When S on O's site next to interstitial H in alpha-quartz SiO2 (P3221) (charge -1, atom: S with 2 Si at 2.02 to 2.40 Å, part of the defect) is calculated with r2SCAN ΔSCF (remark: such values missed their lab check, which had only other elements), the S 2p core-level shift with respect to S_O in the 0 charge state is -2.53 eV, the initial-state contribution to the S 2p core-level shift relative to substitutional S on the O site in charge state 0 is -2.35 eV and the core-hole screening contribution to the S 2p binding-energy shift with respect to substitutional S_O with charge 0 is -0.18 eV.

We ran ωB97X-D3(BJ) on the product complex of the gas-phase protolysis Pt(CH3)2(cod) + HCOOH → Pt(HCOO)(CH3)(cod) + CH4 (singlet; cod: 1,5-cyclooctadiene) and found that its molar entropy at 298 K and 1 bar referenced to the isolated reactants is -136.3 J/(mol K) and its sum of Hirshfeld atomic charges Σq over the fragment from reactant 1 is 0.39 e.

When Si segregant at the Ta-terminated Rh(111)/WC-type TaN(0001) coincidence interface (on the highest-compression Rh site, 1 solute per 1.00 nm², 16:13 surface-cell ratio, 13.9° in-plane rotation, TaN under 1.5% and 1.5% strain) is calculated with DFT (r2SCAN) (remark: not checked against measurements; an idealized interface, with no sites tried inside the TaN), the E_seg relative to a substitutional site in bulk Rh (negative if bound) is 0.03 eV.

When the reaction Mo(CO)2(g) → Mo(CO)(g) + CO(g) is calculated with B2GP-PLYP-D3(BJ)//ωB97X-D3(BJ) (remark: not checked against measurements; a ground state's spin is unsure), the BDE(0 K) is 2.16 eV.

We ran HSE06 on r2SCAN geometries on an O atom (neighbours Zn at 1.89 Å (which has 3 O), Zn at 1.91 Å (4 O), Zn at 2.06 Å (4 O), Zn at 2.21 Å (5 O); 5.06 Å from the defect) at an O vacancy (charge +1; the missing O was bonded to 3 In and 1 Zn; nearest metals In at 2.3 Å, In at 2.4 Å, Zn at 2.5 Å, In at 2.8 Å and Ga at 3.0 Å) in amorphous 2:1:3 indium-gallium-zinc oxide (remark: a learned potential made the glass; this form is never the stable one in HSE06) and found that its s contribution to the local spin moment in the PAW sphere is 0.003 electrons and its atomic p spin population (PAW sphere) is 0.057 electrons.

When the etch step Cl2(g) → Cl (on 1 Ge) + Cl (on 1 Si) (Cl2 breaking its Cl-Cl bond) on bare Si0.5Ge0.5(100), with buckled dimers (p(2×2)) (in-plane cell area of 1.22 nm²) is calculated with HSE06-D3(BJ)//r2SCAN+rVV10 (remark: its k-points omit Γ, so the gap may be too wide; one random arrangement of the alloy), the theoretical thin-slab bandgap (before the etch step, surface states included) is 0.92 eV, the vacuum-referenced highest occupied eigenvalue of the slab prior to the step is -5.43 eV, the position of the slab's lowest empty level prior to reaction, with the vacuum level set to zero is -4.51 eV and the theoretical band gap of the thin slab with adsorbed products, including surface states is 1.02 eV.

When a free-standing 1.38 nm thick (111) film of Al (Fm-3m) (6 ML thick) is calculated with DFT (r2SCAN), the N(E_F) is 0.443 states/(eV atom).

When the gas-phase reaction HfCl4 + H2S → HfCl3(SH) + HCl is calculated with ωB97M-V//PBE0-D3(BJ) (remark: not checked against measurements; the barrier from the reactants' complex may be much higher), the Δ‡H (one step, 298 K, from separated reactants) is 67.8 kJ mol⁻¹, the single-step activation free energy from separated reactants at 298 K and 1 bar is 108 kJ mol⁻¹, the single-step activation free energy from separated reactants at 500 K and 1 bar is 135 kJ mol⁻¹ and the single-step activation free energy from separated reactants at 700 K and 1 bar is 162 kJ mol⁻¹.

We ran transition-state theory on rev-vdW-DF2//r2SCAN+rVV10 on the reaction pyrrole → NC4H4* + H* (by N-H scission) on Cu(111) (clean surface) (cell footprint 0.88 nm², gas pressure set to 10 Pa) (remark: this method missed its lab check on sticking probabilities) and found that its activation energy of the reaction from the adsorbed state, from the local Arrhenius slope at 250 °C is 1.02 eV, its log10[k(250 °C)/s⁻¹] for the adsorbed precursor state reacting is 2.8, its log10 of the rate constant of the reverse reaction in s⁻¹ at 250 °C is 5.3 and its base-10 logarithm of the reactive sticking coefficient, 250 °C is -7.9.

We ran PBEsol + Boltzmann transport with a constant relaxation time on alpha-BiLi (r2SCAN lattice parameters and atomic positions) (remark: the same calculation in r2SCAN missed its lab check on Hall coefficients for a constant mean free path; a component's sign depends on the scattering that is assumed; so anisotropic that a polycrystal's value can lie far from the mean) and found that its weak-field ordinary Hall coefficient at 295 K with the magnetic field along the a axis is 0.685 ×10⁻¹⁰ m³/C, its low-field ordinary Hall coeff. (295 K, B ∥ c, n-type negative) is -0.363 ×10⁻¹⁰ m³/C and its direction-averaged ordinary low-field Hall coefficient R_H at 295 K (negative for electrons) is 0.335 ×10⁻¹⁰ m³/C.

When interstitial H in amorphous In-Zn oxide (In:Zn = 1:1) (mean over samples) is calculated with HSE06 + transition-state theory with r2SCAN prefactors (remark: a learned potential made the glass; the activation energy is too high, to judge by measurements), the log D (base 10, D in cm²/s) at 100 °C with E_F pinned at the CBM and trapping in the -1 charge state is -17.3, the log D (base 10, D in cm²/s) at 200 °C with E_F pinned at the CBM and trapping in the -1 charge state is -14.0, the log D (base 10, D in cm²/s) at 300 °C with E_F pinned at the CBM and trapping in the -1 charge state is -11.8 and the log D (base 10, D in cm²/s) at 400 °C with E_F pinned at the CBM and trapping in the -1 charge state is -10.3.

We ran r2SCAN-D4/SMD//B3LYP-D4 with 12 explicit outer waters on the binding of C6H6O to [MoO2(OH)2(H2O)] in water to give [MoO2(C6H5O)(OH)(H2O)2] (ligand, in any protonation state: phenolate) (remark: not checked against measurements, and ωB97M-V/SMD's mean absolute error on binding constants is 1.8 log units) and found that its log K at 25 °C is 2.3.

When a free-standing (211) film of 2 cation layers cut from antipolar orthorhombic (Pbca) Hf0.5Zr0.5O2 (indexed on a 10.0 × 5.2 × 5.1 Å cell, Hf and Zr in alternate planes, bare) is calculated with PBEsol on r2SCAN+rVV10 geometries (remark: not checked against measurements), the bulk energy difference ΔE, parent phase minus monoclinic (P21/c) phase is 40.9 meV per cation.

When polar orthorhombic (Pca21) HfO2 with Ba on 3.12% of the cation sites and Nb on 6.25% of the cation sites (stress-free, one quasi-random Hf29Nb2BaO64 cell) is calculated with DFT (r2SCAN), the ε_r^S (static, mean) is 24.2, the clamped static relative permittivity along a (long axis) is 21.2, the strain-clamped static dielectric constant ε_bb is 27.0 and the clamped static relative permittivity along the polar axis c is 24.3.

When O vacancy near the amorphous HfO2/amorphous InGaZnO4 interface (at a depth of 1.8 Å in amorphous HfO2 from interface 1, 3-fold coordinated by Hf, E_F = E_VBM of a-InGaZnO4, relative to molecular O2) is calculated with hybrid DFT (HSE06) (remark: one site in one model; a lower structure may be missing; not checked against measurements), the E_f (q = +2) is -2.00 eV.

When As on Te's site in 2H-MoTe2 (P63/mmc) is calculated with hybrid DFT (HSE06), the d_min(As–Mo), q = 0 is 2.50 Å and the magnitude of the As displacement from its lattice site for defect charge 0 is 0.15 Å.

When the etch step *WF4 + *F → WF5(g) (the W is an adatom, and takes F from the terrace) on W(110) with a terrace F density of 8.0 per nm² (cell area 1.13 nm²) is calculated with r2SCAN+rVV10 (remark: not checked against measurements; a higher saddle may lie on the way; the open-shell product is less sure), the highest overall barrier between any state and a later state, with the desorption step counted is 4.64 eV.

When an In atom (neighbours O at 2.07, 2.11, 2.12, 2.15 and 2.24 Å; nearest metal Zn at 3.02 Å; 4.77 Å from the defect) at an O vacancy (charge +1; the missing O was bonded to 1 In and 3 Ga; nearest metals Ga at 2.0 Å, Ga at 2.3 Å, Ga at 2.4 Å, In at 2.5 Å and Ga at 3.7 Å) in amorphous-phase InGaZnO4 is calculated with HSE06 on r2SCAN geometries (remark: not checked against measurements; a learned potential made the glass; it may ionize in a larger cell; this method's Ga and In couplings were 30 to 70% too small in two measured radicals; the isotropic part lacks core polarization; this form is never the stable one in HSE06), the isotropic part of the ¹¹⁵In hyperfine tensor is 279 MHz, the smallest-magnitude eigenvalue of the In-115 hyperfine matrix is 277 MHz, the intermediate-magnitude principal value of the ¹¹⁵In hyperfine tensor is 277 MHz and the ¹¹⁵In HFCC (largest-magnitude principal component) is 285 MHz.

When rock salt Al0.83Sc0.17N with compensating vacancies on 4.17% of the cation sites and compensating vacancies on 4.17% of the N sites (σ = 0, single SQS configuration, Al38Sc8N46) is calculated with HSE06 on r2SCAN+rVV10 geometries (remark: the same calculation in r2SCAN+rVV10 missed its lab check), the ΔE relative to wurtzite is 114.1 meV per formula unit.

When a surface N atom (bonded to H and Si, and to Hf of the adsorbate; 0.7 Å below the adsorbate-free surface's top heavy atom) beside reacted HfI4 (split into HfI3 (on N) and I (on Si)) on NH2/NH-terminated a-Si3N4 (4.3 NH2 nm⁻², 4.3 NH nm⁻²) (0.86 nm⁻² coverage) is calculated with HSE06 ΔSCF on r2SCAN+rVV10 geometries (remark: its lab check passed, but had no case like this; one small patch, and a learned potential made the glass; the surface is metastable, as it has a lower form; other products may be lower), the N 1s BE (vs. E_vac of the adsorbate-free surface, one-point calibration to experiment) is 400.55 eV and the N 1s core-level shift with respect to the substrate line is -0.52 eV.

When (Al + Ta)-doped rutile TiO2 (8-f.u. cell, Ti sites substituted with 1 Al and 1 Ta) ((110) film, biaxial strain ε = -2%, minimum-energy configuration among those sampled, Cm space group, ideal rutile coordinates with a ≤ b) is calculated with DFT (LDA) (remark: not checked against measurements; for one orientation of the dopants; the cell is polar, so this may be a frozen ferroelectric's response; undoped rutile TiO2 comes out much too soft; includes local shifts around the defects), the formal-charge ionic polarization is 4.9 μC cm⁻².

When inward hopping of N at the Rh (111) facet (N overlayer of areal density 5.3 nm⁻² (3 atoms per cell), most weakly held atom penetrating from its optimal site on the surface to its optimal site no more than 2.15 Å beneath it, remainder left adsorbed) is calculated with RPBE on rescaled rev-vdW-DF2 geometries (remark: not checked against measurements), the ZPE-uncorrected overall barrier is 1.91 eV.

When the reaction Si-Si + H2 → Si-H + H-Si of one molecule with one Si-Si bond in hydrogenated amorphous silicon carbide (SiC:H) with 42% H (modelled as Si40C44H60) (at one 2.29 Å bond picked for a low transition state, with the attacked Si bonded to 2 C and 2 Si, and the leaving Si to 1 H, 2 C and 1 Si at angles of 94°, 107° and 116° to the bond) is calculated with transition-state theory on r2SCAN+rVV10 (remark: not checked against measurements; the glass is a bond-switching model; other bonds change too; no tunnelling or back reaction), the log₁₀ A (pre-exponential factor A in s⁻¹, with zero-point correction, 25 °C) is 12.7, the log10 of the rate constant in s⁻¹ from the pre-reaction complex at 400 °C is 1.5, the common logarithm of the rate per bond in s⁻¹ at sorption equilibrium with 1 bar of gas at 400 °C is -5.2, the log₁₀ A (pre-exponential factor A in s⁻¹, with zero-point correction, 400 °C) is 12.2, the log10 of the rate constant in s⁻¹ from the pre-reaction complex at 900 °C is 5.8 and the common logarithm of the rate per bond in s⁻¹ at sorption equilibrium with 1 bar of gas at 900 °C is -0.2.

We ran DFT (PBEsol) on tetragonal (P42/nmc) HfO2 with Sc on 3.12% of the cation sites and Ta on 3.12% of the cation sites (stress-free, one quasi-random Hf30ScTaO64 cell) (remark: not checked against measurements) and found that its min(a_pc, b_pc, c_pc) is 5.043 Å, its pseudocubic lattice parameter b_pc, with a_pc ≤ b_pc ≤ c_pc is 5.045 Å and its longest pseudocubic lattice constant is 5.169 Å.

We ran DFT (r2SCAN) on Mo (Im-3m) (relaxed [111] tensile loading at a fixed hydrostatic pressure of −2 GPa, stress and strain measured from equilibrium at that pressure) and found that its lateral strain in the [1-10] direction at 1% elongation is -0.3 %, its lateral strain in the [1-10] direction at 2.5% elongation is -0.8 %, its lateral strain in the [1-10] direction at 5% elongation is -1.6 %, its lateral strain in the [1-10] direction at 7.5% elongation is -2.3 %, its lateral strain in the [1-10] direction at 10% elongation is -3.0 % and its lateral strain in the [1-10] direction at 12.5% elongation is -3.6 %.

When an ordered monolayer of the thiol C11H24OS (R-SH → RS* + H*, R = 11-hydroxyundecyl, H* on a surface anion) on bare anatase TiO2(101) is calculated with rev-vdW-DF2 (remark: not checked against measurements; a small difference, which magnifies errors; at one density or more, protons moved, so the layer isn't quite the equation's product), the differential reaction energy per molecule from 2.58 to 3.45 molecules/nm² (negative = favorable) is -1.5 eV and the differential reaction energy per molecule from 3.45 to 5.17 molecules/nm² (negative = favorable) is -1.8 eV.

We ran PBEsol + Boltzmann transport with a constant mean free path on TlPd2 (Pnma) (r²SCAN geometry, b < a < c setting) (remark: not checked against measurements) and found that its transverse ordinary magnetoresistance Δρ/ρ_0 (three-axis mean, B × mean free path = 100 T·nm) is 2.3 %, its transverse ordinary magnetoresistance Δρ/ρ_0 (three-axis mean, B × mean free path = 1000 T·nm) is 51 %, its orbital LMR at B × MFP = 100 T nm (mean of three axes) is 1.6 % and its orbital LMR at B × MFP = 1000 T nm (mean of three axes) is 30 %.

We ran PBEsol on r2SCAN+rVV10 geometries on a rutile cell of 8 TiO2 formula units with 1 Ti replaced with Sr and 1 O atom removed (most stable configuration found, cell and ions fully relaxed, Cm symmetry, ideal rutile axes (a ≤ b)) (remark: this method missed its lab check) and found that its optical relative permittivity parallel to a is 5.24, its optical dielectric constant along the b axis is 5.24 and its ε_∞ along c is 5.81.

When the Os2Al3-type Ru2Al3 90° (1 0 -3)/(-5 3 6) asymmetric GB is calculated with r2SCAN + Landauer transport (remark: this method missed its lab check on pure metals' clean boundaries), the ASR (area-specific resistance) is 2.89 fΩ m², the average reflection probability R for electrons incident from the (1 0 -3) grain is 54.6 %, the average reflection probability R for electrons incident from the (-5 3 6) grain is 60.8 % and the Landauer G/A is 0.1995 ×10¹⁵ S/m².

When SiMe3Cl adsorbed on fluorinated monoclinic HfO2(001), with 7.6 bridging F per nm² (coverage 0.95 per nm², intact) is calculated with RPBE-D3//r2SCAN+rVV10 (remark: not checked against measurements; one of several forms of this termination; the surface is metastable, as it has a lower form; at best metastable, as a reacted form is lower in r2SCAN+rVV10), the electronic adsorption energy ΔE_ads, exothermic negative is -0.64 eV.

When a regular Si-N bond near the interface of Si3N4 on the polar faces of GaN (1.1 Å into the amorphous Si3N4 from interface 2, the N face, (000-1), of GaN against Si3N4, total charge 0, reaction: Si-N + H2O → Si-OH + H-N) is calculated with DFT (r2SCAN) (remark: one path at one site in one model; the bonds that change differ from those named; an end point may not be fully relaxed; may include a change elsewhere in the stack; the path dips below its end; not checked against measurements), the energy of the final state with respect to the neutral site plus free H2O is -0.27 eV.

When the reaction CHCHCHCHCH* → CHCHCCHCH* + H* on Ni-terminated δ-Ni2Si(100) (axes b < a < c) is calculated with r2SCAN+rVV10//rev-vdW-DF2 (remark: not checked against measurements), the surface reaction energy ΔE, each adsorbate in its own cell is -0.23 eV.